First-principles data

## Co at the hcp Ru Σ7 (21-30)[0001] symmetric tilt GB, one solute per 0.61 nm² of boundary area
r2SCAN meta-GGA results
remark: not checked against measurements; the host has moments that may be an artifact
solute segregation energy at the as-cleaved fracture surface, no redistribution to more stable sites, relative to a substitutional site in bulk Ru (negative means attraction to the surface): -0.75 eV

## aqueous cleavage of the Si-N bond of Si(OH)2-NH in the ring Si(OH)2NH(SiH2NH)2 (a cluster model of silicon nitride) by HF with H3O⁺, 3 additional explicit water molecules, 1 M preassociated etchant, associative pathway
r2SCAN-D4/SMD//B3LYP-D4 results
remark: this method missed its lab check; ωB97M-V's Si-N barriers are far below those from measured etch rates
effective activation Gibbs energy at 25 °C (maximum rise above the lowest preceding minimum, reactants included): 22.7 kJ/mol
log10 of the Eyring rate constant per bond (s⁻¹) at 25 °C and 1 M preassociated etchant: 8.8

## bulk AlF3 crystal (R-3c), etch reaction AlF3(s) + Hacac(g) → AlF2(acac)(g) + HF(g)
r2SCAN+rVV10 results
net reaction energy per atom removed: 2.24 eV

## clean C54-TiSi2(001), C atom (bonded to 3 H and Si; one of 4 alike) of intact adsorbed SiMe3(NHSiMe3), areal coverage of 0.64 per square nanometer
r2SCAN on r2SCAN+rVV10 geometries results
remark: the thin slab distorts; the surface is metastable, as it has a lower form; a bond of the surface opens; the hole is probably overscreened in this small cell
QTAIM charge of C in the presence of the core hole, including the hole's charge: -1.45 e
increase in the adsorbate's Bader electron population with the core hole (an overestimate of the charge transfer): 0.33

## H/GaN(0001), with the reaction site excluded from the H coverage, reaction OH* + H* → O* + H2(g) (elimination from an adsorbed fragment; the group's H leaves with the other site's H) at two neighbouring top atoms (Ga-OH and Ga-H), H coverage of 3/4 monolayer, surface supercell of 1.05 nm²
HSE06-D3(BJ)//r2SCAN+rVV10 results
remark: not checked against measurements; the surface rearranged as it relaxed
ΔE_rxn (separated products): 1.40 eV
E_rxn, adsorbed final state, no desorption: 1.27 eV
desorption energy of the gaseous product: 0.13 eV

## sinoite (Si2N2O), complex of N on the O site and an O vacancy, charge +2, spin 1/2, about Cs symmetry, nucleus: N with 3 Si at 1.71 to 1.73 Å, 2.67 Å from the atom with the most spin, mean of 2 alike
DD-PBE0 on HSE06 geometries results
¹⁴N isotropic hyperfine coupling constant: 8.98 MHz
b(¹⁴N) in A∥ = a + 2b: 2.84 MHz
quadrupolar coupling constant C_Q for nitrogen-14: -2.01 MHz
local spin population from Voronoi analysis: 0.048 electrons

## Ga-substituted Pbca Hf0.5Zr0.5O2 (antipolar orthorhombic), Ga/(all cations) = 6.25%, compensating O vacancy site fraction = 1.56%, in-plane lattice fixed to the polar phase's (001) plane at -2% biaxial strain, most stable orientation of this phase, one Hf15Zr15Ga2O63 special quasirandom structure
GGA-PBEsol results
remark: not checked against measurements
smallest of the three pseudocubic lattice parameters: 4.923 Å
intermediate axis length of the pseudocubic unit cell: 5.131 Å
longest pseudocubic lattice constant: 5.223 Å

## gas-phase dissociative electron attachment e⁻ + GeMe2(iPr) → GeMe(iPr) + CH3⁻
PBE0-D3(BJ)//ωB97X-D3(BJ) results
remark: not checked against measurements
thermodynamic threshold (T = 0 K): 2.23 eV

## Ge(110) surface with its remaining dangling bonds terminated by H, reaction SiHCl3(g) → SiCl3* + H* (dissociative adsorption) at two bonded surface atoms (bare Ge and bare Ge), cell cross-section 1.36 nm² parallel to the surface
rev-vdW-DF2//r2SCAN+rVV10 results
remark: not checked against measurements
binding energy before reaction (negative if bound): -0.36 eV
E_rxn (product vs. separated reactants): -1.21 eV

## aqueous cleavage of the Si-O bond of Si(OH)2-O in the ring Si(OH)2O(SiH2O)2 (a cluster model of strained SiO2) by water (helped by H3PO4), 3 additional explicit water molecules, 1 M etchant, associative mechanism
r2SCAN-D4/SMD//B3LYP-D4 results
remark: this method missed its lab check
effective activation Gibbs energy at 25 °C (maximum rise above the lowest preceding minimum, reactants included): 67.7 kJ/mol
lg(k/s⁻¹) per bond from Eyring theory at 25 °C and c(etchant) = 1 mol/L: 0.9

## hydrogen-passivated Si0.5Ge0.5(100)-2×1 surface with a single H bonded to every dimer atom, etch step (*Si)2SiF2 + HF(g) + H2O(g) → (*Si)SiF3 + *SiH + H2O(g) (HF breaking the Si-Si back bond, with H2O as the proton's relay; once the site has reacted with 1 HF), scission of the 2.35 Å bond at the Si center initially coordinated by F (1.60 Å), F (1.61 Å), Si (2.34 Å) and Si (2.35 Å), 1.22 nm² cell
transition-state theory on HSE06-D3(BJ)//r2SCAN+rVV10 with a CCSD(T) cluster correction results
remark: r2SCAN+rVV10 missed its lab check on barriers; one random arrangement of the alloy
log10 k (k in s⁻¹, reaction from the adsorbed state, 25 °C): -14.0
log10 k (k in s⁻¹, reaction from the adsorbed state, 250 °C): -3.4
log10 k (k in s⁻¹, reaction from the adsorbed state, 600 °C): 2.3

## 2H-MoS2, H at the S position
r2SCAN+rVV10 with HSE06 band edges results
remark: this method missed its lab check
(0/1+) level relative to the valence band maximum: 0.30 eV
(0/1+) level's depth below the conduction band minimum: 1.18 eV
(1-/0) level relative to the valence band maximum: 0.84 eV
(1-/0) level's depth below the conduction band minimum: 0.63 eV

## one K atom on free-standing monolayer 1T-ZrS2 with two S vacancies, one in each face and as close as they can be
r2SCAN+rVV10 results
remark: not checked against measurements; the empty opening is metastable
through-plane migration barrier across the sheet from the landing site: 2.11 eV
activation energy for penetration of the sheet from its lowest-energy site: 2.47 eV

## F_O defect in a-In-Ga-Zn-O with a cation ratio of In:Ga:Zn = 4:2:3, O site with O–In bonds of 2.07, 2.10 and 2.17 Å before defect formation, ε_F at the CBM, μ = ½E(F2) and ½E(O2)
HSE06 (relaxed in HSE06) results
remark: a learned potential made the glass; not checked against measurements; one site in one model
formation energy in charge state +1: -1.42 eV

## HfAs2 (Pnma), r2SCAN-relaxed structure, b < a < c
r2SCAN with spin–orbit coupling + Boltzmann transport with a constant mean free path results
remark: the same calculation in r2SCAN missed its lab check; a component's sign depends on the scattering that is assumed; so anisotropic that a polycrystal's value can lie far from the mean
low-field Hall coefficient R_0 for H ∥ a at T = 295 K: 54.2 ×10⁻¹⁰ m³/C
normal Hall coefficient at 295 K (low field along b, negative for n-type conduction): -60.7 ×10⁻¹⁰ m³/C
weak-field ordinary Hall constant at 295 K for a c-axis field (positive if hole-like): -4.53 ×10⁻¹⁰ m³/C
direction-averaged ordinary low-field Hall coefficient R_H at 295 K (negative for electrons): -3.69 ×10⁻¹⁰ m³/C

## bare W(110), ordered monolayer of the alkyne C14H26 (R-C≡CH → RCC* + ½ H2, R = dodecyl), 4.72 molecules per nm², 1 per cell
BEEF-vdW on rev-vdW-DF2 geometries results
remark: not checked against measurements
energy of reaction per attached molecule starting from the unfunctionalised substrate and the gas (negative if downhill): -4.01 eV
substrate workfunction (WF) before SAM deposition: 5.07 eV

## V_O near the a-SiO2/a-InGaZnO4 interface, model 2, layer: amorphous SiO2, distance from interface 1: 4.4 Å, bonded atoms: 2 Si
HSE06 hybrid DFT results
remark: one site in one model; a nearby site is lower; a lower state of another sort isn't counted; not converged with the cell's size; this method missed its lab check
effective Hubbard correlation energy U of the defect at charge +1: -0.97 eV

## wurtzite ZnO with Sn on 4.17% of the cation sites and compensating vacancies on 4.17% of the cation sites, stress-free, one quasi-random Zn44Sn2O48 cell, single domain
HSE06 hybrid DFT results
remark: the same calculation in r2SCAN+rVV10 missed its lab check
piezoelectric coefficient d33: 21.0 pm/V
piezoelectric coefficient d31: -7.2 pm/V
piezoelectric coefficient d15: -9.4 pm/V
clamped-film piezoelectric coefficient d33,f along c: 12.49 pm/V

## the second transition state in the aqueous cleavage of the Si-O bond of SiF3-OSi(CH3)3 (a cluster model of a silylated oxide or low-k film) by water (helped by H3PO4), 3 further explicit waters, etchant at 1 mol/L, associative path; at this point: H transfer
B3LYP-D4/C-PCM results
Si-O bond distance (bond to the leaving group): 1.632 Å
magnitude of the imaginary wavenumber: 98 cm-1

## gaseous RhBr, name: rhodium monobromide
ωB97M-V//ωB97X-D3(BJ) results
multiplicity of the most stable spin state: 3

## gas-phase dissociative electron attachment e⁻ + Sn(nBu)Cl2 → Sn(nBu)Cl⁻ + Cl
ωB97M-V//ωB97X-D3(BJ) results
remark: not checked against measurements
thermodynamic threshold (T = 0 K): 1.36 eV

## loss of one H atom from adsorbed HCN to the surface, forming CN* and H*, on Si-terminated MoSi2(112) in the tetragonal phase
harmonic transition-state theory on optB88-vdW//rev-vdW-DF2 results
remark: the same calculation in rev-vdW-DF2 missed its lab check on barriers
log10 of the reverse rate constant in s⁻¹ at 300 °C, per site at unit coverages: 1.0
log10 of the reaction probability per incident gas molecule at 300 °C: -1.1

## hexagonal HfB2
optB88-vdW//rev-vdW-DF2 results
remark: not checked against measurements
Gibbs formation energy at 200 °C, harmonic phonons: -0.977 eV/atom
Gibbs formation energy at 300 °C, harmonic phonons: -0.974 eV/atom
Gibbs formation energy at 400 °C, harmonic phonons: -0.970 eV/atom

## the reaction Co(EtCp)* → Co* + (EtCp)* on Si-terminated CoSi2(111)
harmonic transition-state theory on r2SCAN+rVV10//rev-vdW-DF2 results
remark: the same calculation in rev-vdW-DF2 missed its lab check on barriers; no saddle was found on the path
log10 k_f(200 °C) in s⁻¹: -2.0
log10 k_f(300 °C) in s⁻¹: 0.8
log10 k_f(400 °C) in s⁻¹: 2.8
log10 of the reverse rate constant in s⁻¹ at 300 °C, per site at unit coverages: 8.1